Simulation summary

Crystal & Space group & Method & Result \\
\hline
tetragonal Zr₄TaAl₃ & I4/mcm & r2SCAN & root-mean-square Fermi velocity 1.88 10⁵ m/s; plasma frequency along a 1.56 eV; plasma frequency along b 1.56 eV; plasma frequency along c 1.80 eV \\
Ir2MnGa & Fm-3m & r2SCAN & root-mean-square Fermi velocity 4.85 10⁵ m/s; plasma frequency along a 3.45 eV; plasma frequency along b 3.45 eV; plasma frequency along c 3.45 eV \\
cubic HfAl₂ & Fd-3m & r2SCAN & root-mean-square Fermi velocity 3.73 10⁵ m/s; plasma frequency along a 2.23 eV; plasma frequency along b 2.23 eV; plasma frequency along c 2.23 eV \\
LaAl3Ge3 & R-3 & r2SCAN & root-mean-square Fermi velocity 2.36 10⁵ m/s; plasma frequency along a 0.54 eV; plasma frequency along b 0.54 eV; plasma frequency along c 0.36 eV \\
cubic Fe₃Ir₁₃ & Im-3m & r2SCAN & root-mean-square Fermi velocity 3.72 10⁵ m/s; plasma frequency along a 4.54 eV; plasma frequency along b 4.54 eV; plasma frequency along c 4.54 eV \\
LiIr4Al3 & I4/mmm & r2SCAN & root-mean-square Fermi velocity 11.09 10⁵ m/s; plasma frequency along a 7.42 eV; plasma frequency along b 7.42 eV; plasma frequency along c 6.83 eV \\
MnP-type iridium monosilicide & - & r2SCAN & root-mean-square Fermi velocity 4.96 10⁵ m/s; plasma frequency along a 1.84 eV; plasma frequency along b 5.66 eV; plasma frequency along c 2.95 eV \\
tetragonal Fe₂Co₂Al₇ & I4/mmm & r2SCAN & root-mean-square Fermi velocity 3.26 10⁵ m/s; plasma frequency along a 2.57 eV; plasma frequency along b 2.57 eV; plasma frequency along c 0.53 eV \\
B19 MoRh & Pmma & r2SCAN & root-mean-square Fermi velocity 6.06 10⁵ m/s; plasma frequency along a 6.60 eV; plasma frequency along b 7.68 eV; plasma frequency along c 6.55 eV \\
hexagonal Hf₃Nb₂Al₃ & P6₃/mcm & r2SCAN & root-mean-square Fermi velocity 2.64 10⁵ m/s; plasma frequency along a 1.97 eV; plasma frequency along b 1.97 eV; plasma frequency along c 3.43 eV \\
C15 GdNi₂ & - & r2SCAN & root-mean-square Fermi velocity 3.86 10⁵ m/s; plasma frequency along a 3.10 eV; plasma frequency along b 3.10 eV; plasma frequency along c 3.10 eV \\
cubic Sc₄FeAl₃ & Im-3m & r2SCAN & root-mean-square Fermi velocity 3.53 10⁵ m/s; plasma frequency along a 2.88 eV; plasma frequency along b 2.88 eV; plasma frequency along c 2.88 eV \\
Zr2CoAl3 & R-3m & r2SCAN & root-mean-square Fermi velocity 2.83 10⁵ m/s; plasma frequency along a 2.32 eV; plasma frequency along b 2.32 eV; plasma frequency along c 2.97 eV \\
tetragonal MnFeAl₄ & P4/mmm & r2SCAN & root-mean-square Fermi velocity 3.94 10⁵ m/s; plasma frequency along a 3.12 eV; plasma frequency along b 3.12 eV; plasma frequency along c 0.50 eV \\
tetragonal TaCo₂Al₅ & I4/mmm & r2SCAN & root-mean-square Fermi velocity 3.61 10⁵ m/s; plasma frequency along a 1.74 eV; plasma frequency along b 1.74 eV; plasma frequency along c 2.00 eV \\
hexagonal SrPd₆Al₄ & P-6m2 & r2SCAN & root-mean-square Fermi velocity 4.97 10⁵ m/s; plasma frequency along a 3.83 eV; plasma frequency along b 3.83 eV; plasma frequency along c 3.92 eV \\
hexagonal Np₂Ni₃Si & P6₃/mmc & r2SCAN & root-mean-square Fermi velocity 1.50 10⁵ m/s; plasma frequency along a 1.80 eV; plasma frequency along b 1.80 eV; plasma frequency along c 2.47 eV \\
rhombohedral MnCo₂Al₄ & R-3m & r2SCAN & root-mean-square Fermi velocity 5.17 10⁵ m/s; plasma frequency along a 4.98 eV; plasma frequency along b 4.98 eV; plasma frequency along c 1.30 eV \\
hexagonal Er₂PdAl₃ & P6₃/mmc & r2SCAN & root-mean-square Fermi velocity 3.87 10⁵ m/s \\
tetragonal VNi₁₅Al₄ & P4/mmm & r2SCAN & root-mean-square Fermi velocity 2.30 10⁵ m/s; plasma frequency along a 2.75 eV; plasma frequency along b 2.75 eV; plasma frequency along c 1.66 eV \\
Fe3Al13 & R3c & r2SCAN & root-mean-square Fermi velocity 2.17 10⁵ m/s; plasma frequency along a 1.67 eV; plasma frequency along b 1.67 eV; plasma frequency along c 2.40 eV \\
orthorhombic Fe₂Co₃Si & Cmmm & r2SCAN & root-mean-square Fermi velocity 6.37 10⁵ m/s; plasma frequency along a 5.20 eV; plasma frequency along b 5.23 eV; plasma frequency along c 5.21 eV \\
B2 nickel monoaluminide & Pm-3m & r2SCAN & root-mean-square Fermi velocity 7.83 10⁵ m/s; plasma frequency along a 7.34 eV; plasma frequency along b 7.34 eV; plasma frequency along c 7.34 eV \\
Li2La3Al9 & Immm & r2SCAN & root-mean-square Fermi velocity 4.55 10⁵ m/s; plasma frequency along a 2.51 eV; plasma frequency along b 3.27 eV; plasma frequency along c 3.00 eV \\